Compound	Symmetry	Theory	Formation energy [eV per atom]
RbLiH2Cl4	I222	r2SCAN	-1.36